Calculated properties

With r²SCAN, we obtain for O6 Ta1 Tl1 W1 (space group Ima2, orthorhombic) a per-atom electron population of the occupied W(5d) states of 3.0, a centroid of the occupied W 5d PDOS (E_VBM = 0) of -4.05 eV, a per-atom electron population of the occupied O(2p) states of 4.8 and a centroid of the occupied O 2p PDOS (E_VBM = 0) of -2.17 eV.
With r²SCAN, we obtain for B4 Er1 V1 (space group Pbam, orthorhombic) a ρλ product along the least favorable axis of 74.1 ×10⁻¹⁶ Ω m².
Calculations on LiY2FeO6 (space group R-3) with r2SCAN+U yield a conduction-band density-of-states effective mass of 6.8 m0, a CB effective density of states at 300 K of 4.5e+20 cm^-3, a gap to the next-higher conduction band in the same spin channel of 0.07 eV, a mh* of 1.4 m0, a hole density-of-states effective mass of 1.6 m0 and an effective density of states in the valence band at 300 K of 5.1e+19 cm^-3.
Calculations on Fe1 In1 Rh2 (space group P4/mmm, tetragonal) with r²SCAN yield a volume dependence of the magnetic moment, ∂ln m/∂ln V of 0.45 and an inverse volume compressibility of 187 GPa.
Calculations on Ba4 Ga1 Nb3 O12 (space group Im-3m, cubic) with r²SCAN yield a net magnetic moment μ of 0.10 Bohr magnetons per atom.
Calculations on Al2 Au8 Cu3 (space group C2/m, monoclinic) with r²SCAN yield a DOS(EF) of 0.33 per eV per atom.
With r²SCAN, we obtain for Cr2 O8 Sr1 Zn1 (space group R-3, rhombohedral) an elastic constant C11 of 119 GPa, an elastic constant C12 of 44.7 GPa, an elastic constant C13 of 41.7 GPa, an elastic constant C33 of 79.5 GPa, an elastic constant C44 of 34.0 GPa and an elastic constant C14 of 8.8 GPa.
Calculations on C8H9NO6 (space group Pc) with r2SCAN+rVV10 yield a computed smallest valence-to-conduction band separation at the same k-point of 3.22 eV.
Calculations on Zr5NiSb3 (space group P63/mcm) with r²SCAN yield an interband contribution to ε2 at 3 eV of 14 and an interband contribution to ε2 at 5 eV of 11.
Calculations on C1 Nd1 Rh3 (space group Pm-3m, cubic) with r²SCAN yield a dNN(Rh–C) of 2.10 Å and a dNN(Nd–Rh) of 2.97 Å.
With r²SCAN, we obtain for Ge2 Mg1 Pd2 Sr1 (space group P-3m1, trigonal) a reflectance at 450 nm of 26 %, a reflectance at 550 nm of 66 %, a reflectance at 633 nm of 67 % and a reflectance at 650 nm of 67 %.
With r²SCAN, we obtain for Zr8FeRh3 (space group C222) an elastic constant C44 of 9.2 GPa, an elastic constant C55 of 17.2 GPa and an elastic constant C66 of 8.2 GPa.